Calculated properties

According to MACE-MPA-0 (machine-learned potential), AgPbSn (Fmmm, No. 69) has a lowest optical phonon at the zone centre (negative if imaginary) of 33.35 cm⁻¹.
At the r2SCAN meta-GGA level, Ru3Ni (P-6m2) (under +1% of biaxial strain in the (0001) plane) shows a density of states within about 0.4 eV of the Fermi level of 1.042 states/eV per atom.
At the r2SCAN meta-GGA level, the neutral point defect V_In in RbAu4In2 (I4/mcm, No. 140) (28 atoms/cell) shows a mean outward shift of the defect site's first shell of neighbours of -0.025 Å and a largest shift of a host atom of 0.093 Å.
According to r2SCAN meta-GGA, the monoclinic Li2SO4 (001) surface (t_film = 7.9 Å) has a theoretical smallest direct gap of 6.580 eV.
According to DFT (PBEsol), Mg3Zn2CdTe6 (P31m, No. 157) has a mean electron effective mass of 0.11 electron masses.
At the MACE-MPA-0 (machine-learned potential) level, Zn substituting for Ga in monoclinic InGaO3 (C2/m) (1 in 6) shows a substitution energy of 2.1 eV.
According to DFT (PBE), Pb2TeS (P4/mmm, No. 123) has a density of 7.528 g/cm³, a mean distance to the nearest neighbour of 3.163 Å, a mean distance from S to its 6 nearest neighbours of 3.163 Å and a mean distance from Te to its 6 nearest neighbours of 3.163 Å.
At the r2SCAN meta-GGA level, the In3GaTe4 (100) surface (I-42m, No. 121) (t_film = 12.4 Å) shows an electron affinity of 4.7 eV.